crystal  space group  method  400–700 nm absorption cross section per volume of a sphere in water in the small-particle limit [μm²/μm³]  700–1350 nm absorption cross section per volume of a sphere in water in the small-particle limit [μm²/μm³]
La<sub>2</sub>YRh<sub>4</sub>Ga<sub>3</sub>  P-4m2, tetragonal  r2SCAN  14  5.5
Y<sub>2</sub>AgAl<sub>8</sub>  P4/mmm, tetragonal  r2SCAN  9.2  5.4